First-principles data

1. HfSiO4 (space group I4_1/amd, no. 141), boron–fluorine defect pair (B_Si–F_O), charge -1, spin 1/2, about Cs symmetry, nucleus: Si with 4 O at 1.65 to 1.70 Å, 2.55 Å from the atom with the most spin: PBEsol on HSE06 geometries (remark: this charge is never the stable one; the isotropic part lacks core polarization) isotropic part of the ²⁹Si hyperfine tensor -129 MHz, ²⁹Si anisotropic hyperfine parameter b (with A∥ = a + 2b) -14.5 MHz
2. monoclinic Ga2O3, tin–vacancy defect pair (Sn_Ga–v_O), on the Ga site with 6 O neighbours at a mean 2.00 Å and the O site with 4 Ga neighbours at a mean 2.01 Å, net spin 1 μB at charge +2 and 0 μB at charge +1, in a metastable form at charge +2 and +1: DFT (r2SCAN) (remark: one charge is never the lowest (negative U); the pair isn't bound at some charges; the host also self-traps holes; such barriers missed their lab check, and real ones can be far lower) Eb,p (classical, CC diagram, q = +1 before capture) 0.05 eV, hole capture barrier from Marcus theory (initial charge state +1) 0.06 eV
3. aqueous oxidation of the Si-Si bond of SiF3-SiH2CH3 (a cluster model of carbon-doped silicon) by HO2⁻, 3 further explicit waters, etchant at 1 mol/L, an alternative to the lowest path found, multistep oxidation: PBE0-D3(BJ)/SMD//B3LYP-D4 (remark: this method missed its lab check; rough, as a constrained structure stands in for a saddle) Δ‡G at 25 °C (greatest increase from the reactants or any preceding local minimum) 72.2 kJ/mol
4. Si2N2O (space group Cmc2_1, no. 36), aluminum–vacancy defect pair (Al_Si–v_O), in its lowest form at each charge: hybrid DFT (HSE06) (remark: not checked against measurements) formation energy relative to the unstrained crystal at -1.5% hydrostatic volume strain, charge -1, Fermi energy at the valence band edge 23 meV, formation energy relative to the unstrained crystal at +1.5% hydrostatic volume strain, charge -1, Fermi energy at the valence band edge -16 meV, ΔE_form (-2% biaxial strain, (001) plane, q = -1, EF at VBM) -62 meV, ΔE_form (+2% biaxial strain, (001) plane, q = -1, EF at VBM) 79 meV, ΔEf (q = -1, EF = E_VBM) at -1% strain under uniaxial stress along [100] -69 meV, ΔEf (q = -1, EF = E_VBM) at +1% strain under uniaxial stress along [100] 59 meV
5. bilayer of HfSSe (S-Hf-Se from the bottom) on HfSSe (Se-Hf-S from the bottom) in AcB AcB stacking, sites lettered from the bottom, anions in capitals: rev-vdW-DF2 (remark: not checked against measurements) VB edge position relative to E_vac on the upper side -5.894 eV, E_CBM − E_vac (top side) -5.260 eV
6. the aqueous cleavage of the Si-N bond of Si(OPO(OH)2)(OH)2-NHSiH3 (a cluster model of nitride in phosphoric acid) by water (helped by NH3), 3 further explicit waters, etchant at 1 mol/L, associative path: PBE0-D3(BJ)/SMD//B3LYP-D4 (remark: this method missed its lab check; ωB97M-V's Si-N barriers are far below those from measured etch rates) Δ‡G at 25 °C (greatest increase from the reactants or any preceding local minimum) 57.0 kJ/mol, log10 of the per-bond transition state theory rate in s⁻¹ at 25 °C in 1 M etchant 2.8
7. amorphous In-Ga oxide (In:Ga = 3:1), In atom (bonded to 6 O at 2.03 to 2.52 Å), defect-free, quenched sample 8: LAK on r²SCAN geometries (remark: such values missed their lab check, which had only other elements; a learned potential made the glass) C_Q(¹¹⁵In) -371 MHz
8. amorphous Na2Si2O5, one He atom, at one cell's bottleneck, in a ring of 3 Na, 2 Si and 5 O atoms, centred 1.96 Å from the nearest atom of the undisturbed glass, closest contact He to Na 2.12 Å: r²SCAN+rVV10 (remark: not checked against measurements; a learned potential made the glass) gas permeation barrier, taken as the maximum insertion energy along the easiest path through the glass with respect to the free gas 0.41 eV, migration energy Em (deepest site to the peak of the lowest-barrier path across the glass) 0.44 eV, zero-point energy correction to the permeation barrier 0.05 eV